Crystal	Space group	Case	Theory	Result
Sn2SeTe	Cm	-1.5% uniaxial strain along [001]	rSCAN	average volume per atom 30.6 Å^3/atom
Mg₄CdHgO₆ (magnesium cadmium mercury oxide)	P2/m, No. 10	-	LDA	E_f -2.26 eV atom⁻¹
HfZr3S8	P-42m	at 1.5 GPa	HSE06@PBE	calculated Eg (direct) 2.077 eV
Ni-Ag-Cu compound NiAg₂Cu₄	I4mm, No. 107	biaxially strained by -3% in the (001) plane	vdW-DF-C09	average volume per atom 12.6 Å^3/atom